KB₃H₃ in Fm3̄m, No. 225 | SCAN | E_form -0.35 eV per atom
Cu₇Au₂Zn₃ in P321, No. 150 | DFT-LDA | E_form -0.05 eV per atom
vacancy-ordered double perovskite Cs₂SnBr₆ in Fm3̄m, No. 225 | PET-OMat-S (machine-learned potential) | E_form -1.41 eV per atom
δ-WN in P6̄m2, No. 187 | DFT (PBEsol) (remark: doubtful: it includes the strain energy of another functional's geometry) | E_form -0.28 eV per atom; vs measured: formation enthalpy -24.5 kJ/mol, or -0.127 eV/atom (δ, WC-type, 298 K)
Ga2AlAsSb2 in Cmc21 | PET-OMat-S+D3(BJ) (machine-learned potential) | E_form -0.13 eV per atom
In₃Ga₂Al₃N₈ in Cm, No. 8 | vdW-DF | E_form -0.71 eV per atom
Cr₃S₄ in C2/m, No. 12 | DFT (PBE) (remark: not the ground state; doubtful: it includes the strain energy of another functional's geometry) | E_form -0.73 eV per atom; vs measured: formation enthalpy -599.2 kJ/mol (brezinaite, 298.15 K)
Hf4TaNb3Re4 in P2/m | SevenNet-0 (machine-learned potential) | E_form -0.20 eV per atom
Ta₂NbAlCN₃ in Pmm2, No. 25 | MACE-MPA-0 (machine-learned potential) | E_form -0.79 eV per atom
InB₃N₂P₂ in P2₁/m, No. 11 | PBE+D3(BJ) | E_form 0.04 eV per atom
ordered Ga₀.₇₅Al₀.₂₅Sb in Cm, No. 8 | DFT-LDA (remark: doubtful: it includes the strain energy of another functional's geometry) | E_form -0.11 eV per atom
Re₃S₄Cl in P1̄, No. 2 | DFT-LDA (remark: doubtful: it includes the strain energy of another functional's geometry) | E_form -0.76 eV per atom
ordered Zr₀.₅Ti₀.₅N in P4/mmm, No. 123 | DFT (PBE) (remark: doubtful: it includes the strain energy of another functional's geometry) | E_form -1.67 eV per atom
Zr₄TaC₅ in I4/mmm, No. 139 | SevenNet-l3i5 (machine-learned potential) | E_form -0.82 eV per atom
Sb₂AsNF in C2/m, No. 12 | DFT (PBE) | E_form -0.32 eV per atom
CdI2-type HfS₂ | rVV10 | E_form -1.70 eV per atom
Co₃Pd in Imm2, No. 44 | DFT-LDA (remark: doubtful: it includes the strain energy of another functional's geometry) | E_form 0.11 eV per atom
YInGa₂Al₂N₆ in Cm, No. 8 | r2SCAN meta-GGA (remark: doubtful: it includes the strain energy of another functional's geometry) | E_form -0.90 eV per atom
ordered Ta₀.₇₅Nb₀.₂₅Bi in C2, No. 5 | DFT (PBEsol) | E_form 0.54 eV per atom
Hf₂NbWO₈ in P1, No. 1 | DFT (PBE) | E_form -2.76 eV per atom
LaYO₃ in P2₁/m, No. 11 | DFT (PBEsol) (remark: doubtful: it includes the strain energy of another functional's geometry) | E_form -3.54 eV per atom
YTaBr₇Cl in P1, No. 1 | DFT-LDA | E_form -1.63 eV per atom
Hf₃AsPS₃ in P6̄, No. 174 | DFT (PBEsol) | E_form -1.18 eV per atom
Ge2SnN4 in R3m | DFT-LDA | E_form -0.25 eV per atom